InGaZnO4 (amorphous), Zn atom (bonded to 4 O; 3.72 Å from the defect) at an O vacancy holding one H (charge +1; as H on metal; the missing O was bonded to 2 In and 2 Zn; nearest metals In at 2.0 Å, Zn at 2.2 Å, Zn at 2.2 Å, In at 2.6 Å and Zn at 3.2 Å) by DFT (r2SCAN) (remark: not checked against measurements; a learned potential made the glass; without the cell's charged background, about 0.2 eV higher per unit of positive charge; with the core hole its sign may differ) -> initial-state chemical shift of the Zn 1s binding energy from its mean in the defect-free film 0.15 eV, initial-state contribution to the Zn 1s binding energy shift, referenced to the same atom with no defect present 0.10 eV
TiN (100), bare, reaction TiCl4 → TiCl3* + Cl* at a full inhibitor layer of acetylacetone (enol) (bound by Hacac → C5H7O2* + ½ H2; 3.4 per nm²), less one molecule per cell,, A = 1.78 nm², P = 10 Pa by transition-state theory on r²SCAN+rVV10 (remark: not checked against measurements; from a constrained structure, not a true saddle; the adsorbed precursor is ionized, so this holds only at about one per cell; the rate leaves out the wait in a deeper state, so may be far too fast; the top may be a constrained point on the way into the layer; with estimated vibrations) -> log10 of net reaction events per site per second at 150 °C, disregarding competing reactions 4.3, log10 of net reaction events per site per second at 250 °C, disregarding competing reactions 4.2, log10 of net reaction events per site per second at 350 °C, disregarding competing reactions 4.2
α-cristobalite SiO2(101) surface with 4.9 single silanols/nm², etch step (*O)3Sn(OH) + HF(g) + H2O(g) → (*O)3SnF + H2O(g) + H2O(g) (HF replacing OH, with H2O as the proton's relay; Sn in place of the reacting Si atom), periodic slab with a lateral area of 1.63 nm² by HSE06-D3(BJ)//r²SCAN+rVV10 (remark: r2SCAN+rVV10 missed its lab check on barriers; a barrierless path may exist; a higher saddle may lie on the way; a lower adsorbed state, with the proton already passed, may exist; the saddle covers only a later part of the step) -> ΔE‡ relative to the adsorbed reactants 0.24 eV, overall reaction barrier, taken as the greatest climb from any state to a later one on the energy profile including desorption 1.41 eV
C (space group Fd-3m, #227), substitutional tungsten (W_C) by r²SCAN with HSE06 band edges (remark: such peaks were too low in GaN) -> emission peak energy for radiative electron capture in charge state +1 3.75 eV
free-standing (010) slab of monoclinic (P21/c) HfO2 with 6 cation layers, 1-by-2 cell, both faces clean by r²SCAN+rVV10 (remark: not checked against measurements) -> surface energy (mean of both faces) 1.80 J/m2, energy above the bulk monoclinic (P21/c) polymorph 492.2 meV per cation, size of the vacuum-level shift from one face to the other 0.00 eV
Si(100)-(2×1), with one H on each dimer atom, O atom (in CH3O2; bonded to H and C) of reacted HCOOH (turned into CH3O2 (with H from the slab, on Si)), coverage 0.85 per nm² by r²SCAN on r²SCAN+rVV10 geometries (remark: other products may be lower) -> net Bader charge of the oxygen atom in the ground state -1.22 e, Bader atomic charge q(O) in the core-hole final state, hole charge counted -0.76 e, ΔN_Bader of the adsorbate (core-hole state minus ground state, overestimates charge transfer) 0.16
O vacancy with added Cl near the amorphous SiO2/amorphous InGaZnO4 interface, at a depth of 0.8 Å in amorphous InGaZnO4 from interface 1 by DFT (r2SCAN) (remark: one site in one model; a lower structure may be missing; not checked against measurements) -> binding energy of Cl relative to a free Cl atom (positive if bound), charge state +2 before and after binding 1.58 eV, energy required to remove the Cl atom to a free atom, with the Fermi level at the VBM of amorphous InGaZnO4 1.85 eV, binding energy Eb referenced to an isolated Cl atom, positive for a bound state, for the Fermi level at the middle of the amorphous InGaZnO4 band gap 2.61 eV, chlorine binding energy (positive when bound, relative to the free atom) for EF at the bottom of the conduction band of amorphous InGaZnO4 3.36 eV
F occupying the oxygen site in amorphous 3:2:1 In-Ga-Zn oxide, fourfold-coordinated O site, originally 1.89 Å from Ga, 1.94 Å from Zn, 2.18 and 2.49 Å from two In, Fermi level at the bottom of the conduction band, ½F2 and ½O2 as references by DFT (r2SCAN) (remark: a learned potential made the glass; not checked against measurements; one site in one model; in a larger cell the conduction band may take its electrons) -> ΔEf (charge -1) 2.27 eV
β-Si3N4, carbon-carbon pair (C_N–C_Si), charge +1, C1 symmetry, local vibrational mode: the highest of 4, in a phonon gap by DFT (r2SCAN) (remark: its lab check passed, but had no case like this; the structure may be metastable in r2SCAN) -> harmonic wavenumber ν̃ 823 cm-1, vibrational wavenumber in the harmonic approximation using a cell with 84 sites and a single k point 810 cm-1, harmonic frequency with both ¹²C atoms of the defect replaced by ¹³C 818 cm-1, harmonic wavenumber ω for ¹⁵N labelling of a single ¹⁴N site in the vicinity of the defect 815 cm-1
bare Ru(0001), reaction Ru(dmbd)(CO)3 → C9H9O3Ru* + H* (by C-H scission; Ru(dmbd)(CO)3 = tricarbonyl(2,3-dimethylbutadiene)ruthenium) at a full inhibitor layer of butanal (bound by butanal → C4H7O* + ½ H2; 3.8 per nm²), 1.57 nm² cell, gas at 10 Pa by transition-state theory on rev-vdW-DF2//r²SCAN+rVV10 (remark: not checked against measurements; a product has no bond to the surface, and might desorb; an unconfirmed saddle; assumes that the H is carried off; the inhibitors move aside, over an unknown barrier; with estimated vibrations) -> log10 of net reaction events per site per second at 150 °C, disregarding competing reactions -16.2, log10 of net reaction events per site per second at 250 °C, disregarding competing reactions -13.7, log10 of net reaction events per site per second at 350 °C, disregarding competing reactions -11.9
[Al(C2H3O2)3(H2O)3]⁰(aq), octahedral, singlet, ligand bound by 3 carboxyl O; ligand, in any protonation state: acetate by ωB97M-V/SMD//B3LYP-D4 with no outer waters -> lowest aluminum–carboxyl oxygen Wiberg bond order 0.42, max WBI(Al–O_carboxyl) 0.43, Al–OH2 Wiberg bond index 0.35
aqueous cleavage of the Si-O bond of Si(CH2Cl)(OH)2-OSiH3 (a cluster model of a low-k film or a silane's monolayer) by HF2⁻, with 3 extra explicit water molecules and 1 M etchant, via an associative route by r²SCAN-D4/SMD//B3LYP-D4 (remark: this method missed its lab check; the change with temperature is unreliable) -> log10 k (Eyring, per bond, k in s⁻¹, 80 °C, 1 M etchant) 3.9